Calculated properties

When conduction electrons in tetragonal MgHg2Cd2Te5 (I-4m2) is calculated with r2SCAN + spin-orbit coupling (remark: The undoped crystal's own electrons and holes change the coefficient by 10 μV/K or more up to 10¹⁸ per cm³ at 900 K, and the second set's often at heavier doping and lower temperature too. Those values hang on the gap, and on giving electrons and holes the same relaxation time. r2SCAN usually makes a gap too narrow. HSE06 gives these bands a gap of 0.77 eV), the S at carrier concentration 1e+18 cm⁻³ and T = 600 K is -256 μV/K and the S at carrier concentration 1e+19 cm⁻³ and T = 600 K is -107 μV/K.

We ran HSE06 + spin-orbit coupling on conduction electrons in orthorhombic cesium zirconate (Cs2ZrO3) (Cmcm) and found that its S at carrier concentration 1e+18 cm⁻³ and T = 600 K is -622 μV/K, its S at carrier concentration 1e+19 cm⁻³ and T = 600 K is -424 μV/K, its S at carrier concentration 1e+20 cm⁻³ and T = 600 K is -236 μV/K and its S at carrier concentration 1e+21 cm⁻³ and T = 600 K is -78 μV/K.

When holes in LiNbO3-type ZnGeO3 (R3c) is calculated with HSE06 + spin-orbit coupling, the S at carrier concentration 1e+18 cm⁻³ and T = 600 K is 803 μV/K, the S at carrier concentration 1e+19 cm⁻³ and T = 600 K is 605 μV/K, the S at carrier concentration 1e+20 cm⁻³ and T = 600 K is 407 μV/K and the S at carrier concentration 1e+21 cm⁻³ and T = 600 K is 210 μV/K.

We ran r2SCAN + spin-orbit coupling on hole transport in rhombohedral Mg3Ga2Se6 (R3) and found that its S at carrier concentration 1e+18 cm⁻³ and T = 600 K is 690 μV/K, its S at carrier concentration 1e+19 cm⁻³ and T = 600 K is 492 μV/K, its S at carrier concentration 1e+20 cm⁻³ and T = 600 K is 295 μV/K and its S at carrier concentration 1e+21 cm⁻³ and T = 600 K is 106 μV/K.

When conduction electrons in orthorhombic scandium(III) telluride (Sc2Te3) (Fddd) is calculated with HSE06 + spin-orbit coupling, the S at carrier concentration 1e+18 cm⁻³ and T = 600 K is -52 μV/K, the S at carrier concentration 1e+19 cm⁻³ and T = 600 K is -306 μV/K, the S at carrier concentration 1e+20 cm⁻³ and T = 600 K is -192 μV/K and the S at carrier concentration 1e+21 cm⁻³ and T = 600 K is -58 μV/K.

When holes in GeSe (R-3m) is calculated with r2SCAN + spin-orbit coupling (remark: The undoped crystal's own electrons and holes change the coefficient by 10 μV/K or more up to 10¹⁹ per cm³ at 300 K, up to 10²⁰ at 600 K and up to 10²⁰ at 900 K, and the second set's often at heavier doping and lower temperature too. Those values, of which some even have their sign reversed, hang on the gap, and on giving electrons and holes the same relaxation time. r2SCAN usually makes a gap too narrow. HSE06 gives these bands a gap of 0.23 eV), the S at carrier concentration 1e+18 cm⁻³ and T = 600 K is -87 μV/K, the S at carrier concentration 1e+19 cm⁻³ and T = 600 K is -34 μV/K and the S at carrier concentration 1e+20 cm⁻³ and T = 600 K is 132 μV/K.

We ran HSE06 + spin-orbit coupling on hole transport in tetragonal Ca4AsNSe (I4mm) and found that its S at carrier concentration 1e+18 cm⁻³ and T = 600 K is 558 μV/K, its S at carrier concentration 1e+19 cm⁻³ and T = 600 K is 363 μV/K, its S at carrier concentration 1e+20 cm⁻³ and T = 600 K is 188 μV/K and its S at carrier concentration 1e+21 cm⁻³ and T = 600 K is 73 μV/K.

We ran HSE06 + spin-orbit coupling on hole transport in orthorhombic titanium oxysulfate (TiO(SO4)) (Pnma) and found that its S at carrier concentration 1e+18 cm⁻³ and T = 600 K is 734 μV/K, its S at carrier concentration 1e+19 cm⁻³ and T = 600 K is 536 μV/K, its S at carrier concentration 1e+20 cm⁻³ and T = 600 K is 337 μV/K and its S at carrier concentration 1e+21 cm⁻³ and T = 600 K is 134 μV/K.

We ran r2SCAN + spin-orbit coupling on conduction electrons in monoclinic K2(OH)Br (P21/m) and found that its S at carrier concentration 1e+18 cm⁻³ and T = 600 K is -475 μV/K, its S at carrier concentration 1e+19 cm⁻³ and T = 600 K is -280 μV/K and its S at carrier concentration 1e+20 cm⁻³ and T = 600 K is -111 μV/K.

When hole transport in monoclinic SnGe2F6 (C2/c) is calculated with HSE06 + spin-orbit coupling, the S at carrier concentration 1e+18 cm⁻³ and T = 600 K is 726 μV/K, the S at carrier concentration 1e+19 cm⁻³ and T = 600 K is 527 μV/K, the S at carrier concentration 1e+20 cm⁻³ and T = 600 K is 330 μV/K and the S at carrier concentration 1e+21 cm⁻³ and T = 600 K is 135 μV/K.

We ran HSE06 + spin-orbit coupling on holes in CaY2F8 (Fmm2) (remark: The holes are so heavy that they may hop rather than move in bands, which the calculation assumes) and found that its S at carrier concentration 1e+18 cm⁻³ and T = 600 K is 858 μV/K, its S at carrier concentration 1e+19 cm⁻³ and T = 600 K is 660 μV/K, its S at carrier concentration 1e+20 cm⁻³ and T = 600 K is 461 μV/K and its S at carrier concentration 1e+21 cm⁻³ and T = 600 K is 263 μV/K.

We ran HSE on conduction electrons in tetragonal praseodymium oxyiodide (PrOI) (P4/nmm) and found that its S at carrier concentration 1e+18 cm⁻³ and T = 600 K is -751 μV/K, its S at carrier concentration 1e+19 cm⁻³ and T = 600 K is -553 μV/K, its S at carrier concentration 1e+20 cm⁻³ and T = 600 K is -355 μV/K and its S at carrier concentration 1e+21 cm⁻³ and T = 600 K is -160 μV/K.

When conduction electrons in orthorhombic silver copper sulfide (AgCuS) (Pnma) is calculated with r2SCAN + spin-orbit coupling (remark: The undoped crystal's own electrons and holes change the coefficient by 10 μV/K or more up to 10¹⁸ per cm³ at 600 K and up to 10¹⁹ at 900 K, and the second set's often at heavier doping and lower temperature too. Those values hang on the gap, and on giving electrons and holes the same relaxation time. r2SCAN usually makes a gap too narrow. HSE06 gives these bands a gap of 1.23 eV), the S at carrier concentration 1e+18 cm⁻³ and T = 600 K is -613 μV/K, the S at carrier concentration 1e+19 cm⁻³ and T = 600 K is -489 μV/K, the S at carrier concentration 1e+20 cm⁻³ and T = 600 K is -298 μV/K and the S at carrier concentration 1e+21 cm⁻³ and T = 600 K is -125 μV/K.

When conduction electrons in tetragonal SrSm2Al2O7 (I4/mmm) is calculated with HSE, the S at carrier concentration 1e+18 cm⁻³ and T = 600 K is -515 μV/K, the S at carrier concentration 1e+19 cm⁻³ and T = 600 K is -319 μV/K, the S at carrier concentration 1e+20 cm⁻³ and T = 600 K is -141 μV/K and the S at carrier concentration 1e+21 cm⁻³ and T = 600 K is -37 μV/K.

When hole transport in tetragonal Ag2MgSnTe4 (I-42m) is calculated with r2SCAN + spin-orbit coupling (remark: The undoped crystal's own electrons and holes change the coefficient by 10 μV/K or more up to 10¹⁹ per cm³ at 600 K and up to 10¹⁹ at 900 K, and the second set's often at heavier doping and lower temperature too. Those values, of which some even have their sign reversed, hang on the gap, and on giving electrons and holes the same relaxation time. r2SCAN usually makes a gap too narrow. HSE06 gives these bands a gap of 0.64 eV), the S at carrier concentration 1e+18 cm⁻³ and T = 600 K is 8 μV/K, the S at carrier concentration 1e+19 cm⁻³ and T = 600 K is 332 μV/K, the S at carrier concentration 1e+20 cm⁻³ and T = 600 K is 190 μV/K and the S at carrier concentration 1e+21 cm⁻³ and T = 600 K is 82 μV/K.

We ran HSE06 + spin-orbit coupling on electrons in Cu9SbAs2S12 (I-42m) and found that its S at carrier concentration 1e+18 cm⁻³ and T = 600 K is -495 μV/K, its S at carrier concentration 1e+19 cm⁻³ and T = 600 K is -355 μV/K, its S at carrier concentration 1e+20 cm⁻³ and T = 600 K is -177 μV/K and its S at carrier concentration 1e+21 cm⁻³ and T = 600 K is -63 μV/K.

When conduction electrons in monoclinic Sc3RhC4 (C2/m) is calculated with r2SCAN + spin-orbit coupling (remark: The undoped crystal's own electrons and holes change the coefficient by 10 μV/K or more up to 10²¹ per cm³ at 300 K, up to 10²¹ at 600 K and up to 10²¹ at 900 K, and the second set's often at heavier doping and lower temperature too. Those values, of which some even have their sign reversed, hang on the overlap, and on giving electrons and holes the same relaxation time. r2SCAN can close a real gap), the S at carrier concentration 1e+18 cm⁻³ and T = 600 K is 19 μV/K, the S at carrier concentration 1e+19 cm⁻³ and T = 600 K is 19 μV/K, the S at carrier concentration 1e+20 cm⁻³ and T = 600 K is 16 μV/K and the S at carrier concentration 1e+21 cm⁻³ and T = 600 K is -9 μV/K.

We ran r2SCAN + spin-orbit coupling on hole transport in tetragonal AgCd2AlO4 (I-42m) (remark: The undoped crystal's own electrons and holes change the coefficient by 10 μV/K or more up to 10¹⁸ per cm³ at 300 K, up to 10²⁰ at 600 K and up to 10²⁰ at 900 K, and the second set's often at heavier doping and lower temperature too. Those values, of which some even have their sign reversed, hang on the gap, and on giving electrons and holes the same relaxation time. r2SCAN usually makes a gap too narrow. HSE06 gives these bands a gap of 1.34 eV) and found that its S at carrier concentration 1e+18 cm⁻³ and T = 600 K is -152 μV/K, its S at carrier concentration 1e+19 cm⁻³ and T = 600 K is -77 μV/K, its S at carrier concentration 1e+20 cm⁻³ and T = 600 K is 342 μV/K and its S at carrier concentration 1e+21 cm⁻³ and T = 600 K is 206 μV/K.

We ran r2SCAN + spin-orbit coupling on electrons in Mg3Hf2TiN6 (C2/m) (remark: The undoped crystal's own electrons and holes change the coefficient by 10 μV/K or more up to 10¹⁸ per cm³ at 900 K, and the second set's often at heavier doping and lower temperature too. Those values hang on the gap, and on giving electrons and holes the same relaxation time. r2SCAN usually makes a gap too narrow. HSE06 gives these bands a gap of 1.73 eV) and found that its S at carrier concentration 1e+18 cm⁻³ and T = 600 K is -612 μV/K, its S at carrier concentration 1e+19 cm⁻³ and T = 600 K is -415 μV/K, its S at carrier concentration 1e+20 cm⁻³ and T = 600 K is -229 μV/K and its S at carrier concentration 1e+21 cm⁻³ and T = 600 K is -78 μV/K.

We ran HSE06 + spin-orbit coupling on holes in Ba3In2(PO4)4 (P21/c) (remark: The holes are so heavy that they may hop rather than move in bands, which the calculation assumes) and found that its S at carrier concentration 1e+18 cm⁻³ and T = 600 K is 781 μV/K, its S at carrier concentration 1e+19 cm⁻³ and T = 600 K is 582 μV/K, its S at carrier concentration 1e+20 cm⁻³ and T = 600 K is 384 μV/K and its S at carrier concentration 1e+21 cm⁻³ and T = 600 K is 186 μV/K.

When hole transport in monoclinic AgZnGaSe3 (Cm) is calculated with HSE06 + spin-orbit coupling, the S at carrier concentration 1e+18 cm⁻³ and T = 600 K is 634 μV/K, the S at carrier concentration 1e+19 cm⁻³ and T = 600 K is 436 μV/K, the S at carrier concentration 1e+20 cm⁻³ and T = 600 K is 238 μV/K and the S at carrier concentration 1e+21 cm⁻³ and T = 600 K is 64 μV/K.

We ran HSE06 + spin-orbit coupling on conduction electrons in rhombohedral CuScTe2 (R3m) and found that its S at carrier concentration 1e+18 cm⁻³ and T = 600 K is -114 μV/K, its S at carrier concentration 1e+19 cm⁻³ and T = 600 K is -430 μV/K, its S at carrier concentration 1e+20 cm⁻³ and T = 600 K is -261 μV/K and its S at carrier concentration 1e+21 cm⁻³ and T = 600 K is -98 μV/K.

We ran HSE06 + spin-orbit coupling on conduction electrons in hexagonal LuCuSn (P63mc) and found that its S at carrier concentration 1e+18 cm⁻³ and T = 600 K is -18 μV/K, its S at carrier concentration 1e+19 cm⁻³ and T = 600 K is -18 μV/K, its S at carrier concentration 1e+20 cm⁻³ and T = 600 K is -18 μV/K and its S at carrier concentration 1e+21 cm⁻³ and T = 600 K is -17 μV/K.

We ran HSE06 + spin-orbit coupling on hole transport in tetragonal AgCuCdSiS4 (I-4) and found that its S at carrier concentration 1e+18 cm⁻³ and T = 600 K is 743 μV/K, its S at carrier concentration 1e+19 cm⁻³ and T = 600 K is 545 μV/K, its S at carrier concentration 1e+20 cm⁻³ and T = 600 K is 350 μV/K and its S at carrier concentration 1e+21 cm⁻³ and T = 600 K is 173 μV/K.